DFT results

Calculations on Ba1 Ca2 Pd1 [Cmcm] with DFT (r2SCAN) yield an average Bader volume per Ba atom of 38.1 Å3, an average Bader volume per Ca atom of 27.8 Å3 and an average Bader volume per Pd atom of 51.3 Å3. With DFT (r2SCAN), we obtain for Cr3 Rh1 S6 [R-3] a Cr–S nearest-neighbor distance of 2.36 angstrom and a Rh–S nearest-neighbor distance of 2.39 angstrom. Calculations on Cu1 Ni3 [Imm2] with DFT (r2SCAN) yield an absorption cross section per unit volume of a small sphere in water from 400 to 700 nm of 17 μm²/μm³ and an absorption cross section per unit volume of a small sphere in water from 700 to 1350 nm of 3.5 μm²/μm³. Calculations on Pt2 Ta1 Zn2 [Cmmm] with DFT (r2SCAN) yield a number of 5d electrons per tantalum atom in filled states of 4.1, a band center ε_5d − EF of occupied Ta states of -3.19 eV, a number of 5d electrons per platinum atom in filled states of 9.0, a band center ε_5d − EF of occupied Pt states of -4.15 eV, a number of 3d electrons per zinc atom in filled states of 10 and a band center ε_3d − EF of occupied Zn states of -8.05 eV. With r2SCAN+U+rVV10, we obtain for C₆H₁₂K₂MnN₈O₁₆ [P-1] an average Bader volume per K atom of 19.3 Å3, an average Bader volume per Mn atom of 10.0 Å3, an average Bader volume per C atom of 7.3 Å3, an average Bader volume per O atom of 16.8 Å3, an average Bader volume per N atom of 9.7 Å3 and an average Bader volume per H atom of 1.8 Å3. With r2SCAN+U, we obtain for Co4 In1 O8 [C2/m] an E above hull of 115 meV per atom and a density of 5.71 g/cm³. With DFT (r2SCAN), we obtain for Co1 Mg23 Y6 [Fm-3m] an Y–Co nearest-neighbor distance of 2.71 angstrom and a first-neighbor distance r(Mg–Mg) of 2.92 angstrom. With DFT (r2SCAN), we obtain for Pd7GaP2 [I4/mmm] a (ρλ)_max (worst transport axis) of 21.0 ×10⁻¹⁶ Ω m². Calculations on C7 Sc4 [P2₁/c] with DFT (r2SCAN) yield an elastic tensor component C46 of 8.8 GPa. With DFT (r2SCAN), we obtain for LaRh2Al2 [P4/nmm] an average volume per atom of 18.9 A^3/atom. Calculations on PdIr2F9 [P321] with DFT (r2SCAN) yield an elastic tensor component C11 of 55.7 GPa, an elastic tensor component C12 of 8.6 GPa, an elastic tensor component C13 of 38.5 GPa, an elastic tensor component C33 of 95.1 GPa, an elastic tensor component C44 of 46.3 GPa and an elastic tensor component C14 of -22.4 GPa. With hybrid DFT (HSE06), we obtain for Cu1 Fr1 S3 Yb1 [Cmcm] a calculated Eg^dir of 1.16 eV.